Cs2SeI4 (space group I4/mmm)
functional: optB88-vdW
lowest optical-branch frequency at the BZ center (negative for an imaginary mode): 11.59 cm⁻¹

SrCaIr2Si2 (space group #99)
functional: HSE12s+SOC
DOS near E_F (about ±0.2 eV): 0.422 states/eV per atom

SrMg2N2 (space group #164), -0.75% uniaxial strain along [1-100]
functional: PET-OMat-S (machine-learned potential)
V/N: 14.7 Å³ per atom

BeHg3Te4 (space group #156)
functional: DFT (r2SCAN)
V/N: 32.2 Å³ per atom

FeRh2In (space group #123), at 3 GPa
functional: hybrid DFT (HSE06)
V/N: 14.8 Å³ per atom

K4Pd2S5O (space group Cm)
functional: SevenNet-l3i5 (machine-learned potential)
bulk elastic modulus: 40 GPa

Heusler HfCo2Ga
functional: DFT-PBEsol
V/N: 13.2 Å³ per atom

ZrNbWPd (space group Immm), +2% uniaxial strain along [010]
functional: DFT (r2SCAN)
unit cell dimension a: 3.385 angstrom
b: 4.611 angstrom
cell length c: 17.91 angstrom
crystallographic density D_x: 11.27 g/cc
mean NN distance: 2.790 angstrom
shortest Pd–X distance (X in the first shell): 2.775 angstrom

NaBZrO4 (space group #82)
functional: HISS
lowest optical-branch frequency at the BZ center (negative for an imaginary mode): 128.3 cm⁻¹

Ba4SSe3 (space group Cmmm), +2.4% biaxial strain in the (100) plane, other dimensions held
functional: DFT (LDA)
calculated smallest direct gap: 1.909 eV

Cs2PoBrCl5 (space group #107)
functional: DFT (r2SCAN)
unit cell dimension a: 7.625 angstrom
cell length c: 10.69 angstrom
crystallographic density D_x: 3.911 g/cc
mean NN distance: 2.893 angstrom
shortest Cl–X distance (X in the first shell): 2.613 angstrom
longest Cl–X distance (X = first-shell neighbor): 2.622 angstrom

TiIrRhAl6 (space group #99)
functional: DFT (r2SCAN)
ΔH_f: -0.51 eV atom⁻¹